Simulation summary

When CuInSSe [Pmm2] ([100] axis strained uniaxially by -0.75%) is calculated with DFT (PBEsol), the energy relative to the unstrained cell is 0.309 meV/atom and the uniaxial stress, positive in tension is -0.484 GPa.